shorted Hf0.5Zr0.5O2-based FeCAP (Pca21 phase, (001) orientation) with CoSi2(001) electrodes terminated by silicon, 8 cation planes thick, ordered alloy, fluorite-type CoSi2 strained to fit the film, abrupt single-domain model, polarization counted from cubic fluorite, with 1/2 O added and 1/2 H added for each outermost cation at its top interface, polarized away from the top interface | PBEsol with a finer k-mesh on r²SCAN+rVV10 geometries (remark: not checked against measurements; the electrode is strained by up to 5.1%; an electrode reconstructed; includes any change in the interface's reconstruction) | ΔE (stoichiometric to hydroxylated interface, O2 and H2 references, 0 K, uncorrected): -4.40 eV per OH added